First-principles data

1. Fe1 Pd2 Ru1 Ti8 in No. 139: PBEsol heat of formation -0.4 eV per atom